Ba2TiVS6 (space group P-3m1), +0.75% uniaxial strain along [11-20]
functional: DFT-PBEsol
total energy per atom referenced to zero strain: 0.213 meV per atom
applied uniaxial stress (σ > 0 for tension): 0.533 GPa

Ba2NbTiO6 (space group P4/mmm), +2% biaxial (110) strain at constant perpendicular cell length
functional: PET-OMAD-S (machine-learned potential)
total energy per atom referenced to zero strain: 12.83 meV per atom
mean in-plane stress (negative in compression): 7.488 GPa

IrCo2Ni (space group Pmmm), +3.6% shear strain between [010] and [001]
functional: MACE-MPA-0 (machine-learned potential)
remark: not the ground state
total energy per atom referenced to zero strain: 7.638 meV per atom
shearing stress (τ): 5.640 GPa

L12 Fe3Ni (space group Pm-3m), -1.2% biaxial strain in the (111) plane
functional: PET-OMat-S (machine-learned potential)
total energy per atom referenced to zero strain: 3.750 meV per atom
mean in-plane stress (negative in compression): -5.222 GPa

ordered Ge0.5Si0.5O2 (space group Cmmm), (001)-plane biaxial strain: +0.8%
functional: DFT-PBEsol
total energy per atom referenced to zero strain: 1.269 meV per atom
mean in-plane stress (negative in compression): 3.384 GPa

InGa3N3Sb (space group P3m1), -1.5% biaxial strain in the (0001) plane, other dimensions held
functional: GFN1-xTB (tight binding)
total energy per atom referenced to zero strain: 5.068 meV per atom
mean in-plane stress (negative in compression): -3.818 GPa

ZnSnO3 (zinc metastannate) (space group R3c), (0001)-plane biaxial strain: +3%
functional: PBE+D3(BJ)
total energy per atom referenced to zero strain: 20.36 meV per atom
mean in-plane stress (negative in compression): 9.190 GPa

ScMg2Se3F (space group P-6m2), +1.5% biaxial strain in the (0001) plane
functional: CHGNet 0.3.0 (machine-learned potential)
total energy per atom referenced to zero strain: 2.478 meV per atom
mean in-plane stress (negative in compression): 1.295 GPa

cinnabar-type mercury selenide (space group P3121), +4.5% biaxial (10-10) strain at constant perpendicular cell length
functional: r²SCAN+D3(BJ)
total energy per atom referenced to zero strain: 15.35 meV per atom
mean in-plane stress (negative in compression): 1.796 GPa

anti-K2NiF4-type Sr4Sb2O, shear strain of +4.5% between the [100] and [001] directions
functional: PET-OMat-S (machine-learned potential)
total energy per atom referenced to zero strain: 4.840 meV per atom
shearing stress (τ): 1.124 GPa

Ta3NbO10 (space group Pm), +1.6% biaxial strain in the (001) plane
functional: DFT (LDA)
total energy per atom referenced to zero strain: 8.515 meV per atom
mean in-plane stress (negative in compression): 5.600 GPa

LaLuAl2O6 (space group R32), uniaxially strained by +2% along [0001]
functional: MACE-MPA-0+D3(BJ) (machine-learned potential)
total energy per atom referenced to zero strain: 4.373 meV per atom
applied uniaxial stress (σ > 0 for tension): 6.633 GPa